DFT results

HSE12s run on TiTa2Mo6 (11-20) (P-31m, trigonal), 7.7 Å slab finished: computed band-gap energy = 0.0 eV